Computed values

compound; symmetry; functional; volume [Å³ per atom]
LiMgIrAl; R-3m; r2SCAN; 15